First-principles data

formula, case, theory, result
the transition state of the gas-phase protolysis SiH2I2 + CH3SH → SiH2ISCH3 + HI, singlet path, ωB97X-D3(BJ), absolute value of the imaginary frequency 200 cm-1; sum of Hirshfeld charges on the atoms of the first reactant -0.35 e
transition state for the gas-phase abstraction reaction Ta(CH₃)₃Cl₂ + O → Ta(CH₂)(CH₃)₂Cl₂ + OH, triplet path, ωB97X-D3(BJ), absolute value of the imaginary frequency 1420 cm-1; internuclear distance R(Ta–O) of the additional bond between the two reactant fragments 1.80 Å; Mayer bond order of the additional Ta–O bond between the two reactants 1.63; sum of Hirshfeld charges on the atoms of the first reactant 0.31 e; integrated spin density on the atoms of reactant 1 1.86